First-principles data

- PdCoCrSrP3 [Pnnm, #58]: r2SCAN largest atomic magnetic moment 2.39 μB, magnetisation μ_0M 0.00 T, unsigned degree of spin polarisation at E_F 0.00 %
- GaCO3F [Pnnm, #58]: r²SCAN+rVV10 mass per unit volume 3.74 g cm⁻³, energy relative to competing phases 40 meV atom⁻¹, E_coh 5.26 eV atom⁻¹
- TaAgS3 [P-1, #2]: r2SCAN mass per unit volume 5.92 g cm⁻³, energy relative to competing phases -13 meV atom⁻¹, E_coh 4.72 eV atom⁻¹; vs expt.: TaAgS3 (phase not stated): density 6.82 g/cm³ (orthorhombic, layered)
- Mg9V16O25 [C2/m], (100) surface: r²SCAN+U γ_surf 1.25 J/m2
- Zn2OTe [P1]: r²SCAN+rVV10 E_form -0.95 eV atom⁻¹
- MoC2 [P321, #150], non-spin-polarized: r2SCAN E_form 0.12 eV atom⁻¹
- Bi2HgB8N8 [R-3m]: vdW-DF3-opt2 cell volume per atom 13.7 Å3/atom
- MgCaTe2 [R-3m, #166]: AFQMC on cohesion (with the RPA's size correction) cohesive energy from auxiliary-field quantum Monte Carlo 3.49 eV atom⁻¹, proportion of the cohesion energy arising from correlation effects 35 %
- Ni3IrO6 [R3]: HSE06 calculated energy band gap 0.44 eV
- NbNa4O5 [C2/c, #15]: r2SCAN (remark: the magnetic order is undecided) net magnetization 0.10 μ_B/atom
- Ru2SrK2O7 [I4/mmm, #139]: HSE06 calculated minimum direct band gap 1.87 eV
- Sn2MgY3 [Pmc21, #26]: r2SCAN (remark: the magnetic order is undecided) largest atomic magnetic moment 0.21 μB, magnetisation μ_0M 0.10 T, unsigned degree of spin polarisation at E_F 27 %, magnetic energy difference ΔE = E_other − E_FM (lowest-energy other order) -1 meV per magnetic atom